When the (11-20) surface of PdNi3 (R-3m) (7.7 Å film) is calculated with HSE06 hybrid DFT, the net magnetic moment μ is 0.71 Bohr magnetons per atom.

When the (0001) Mn3N2 surface (R-3c) (6.8 Å thick) is calculated with r2SCAN+rVV10, the net magnetic moment μ is 1.48 Bohr magnetons per atom.

We ran vdW-DF-cx on Co3CuAu4In4 (P2/m) and found that its net magnetic moment μ is 0.17 Bohr magnetons per atom.

When the (110) CoPtCuAl5 surface (P4mm) (8.0 Å thick) is calculated with HSE12s, the net magnetic moment μ is 0.20 Bohr magnetons per atom.

We ran GGA-PBEsol on Ir5Co (P-62m) (remark: not the ground state; doubtful) and found that its net magnetic moment μ is 0.28 Bohr magnetons per atom.

When CrSb3Se4S4 (C2/m) is calculated with HSE06 hybrid DFT, the net magnetic moment μ is 0.22 Bohr magnetons per atom.

When the (100) Cu2NiO3 surface (Pmmn) (7.9 Å thick) is calculated with r2SCAN meta-GGA (remark: not the ground state), the net magnetic moment μ is 0.33 Bohr magnetons per atom.

When the (110) ZrTiFe2 surface (P4/mmm) (4.3 Å thick) is calculated with GGA-PBEsol, the net magnetic moment μ is 0.41 Bohr magnetons per atom.

When a (110) film of ZrTaRu (about 11 Å thick, with cobalt in place of the outermost ruthenium) is calculated with GGA-PBEsol, the net magnetic moment μ is 0.02 Bohr magnetons per atom.

When the (110) Cs2NaTiF6 surface (Fm-3m) (6.2 Å thick) is calculated with r2SCAN meta-GGA, the net magnetic moment μ is 0.10 Bohr magnetons per atom.

We ran r2SCAN meta-GGA on the (001) surface of SmOF (Pnma) (3.4 Å film) and found that its net magnetic moment μ is 1.67 Bohr magnetons per atom.

When ZrVN2 (P4/mmm) is calculated with DFT-LDA, the net magnetic moment μ is 0.22 Bohr magnetons per atom.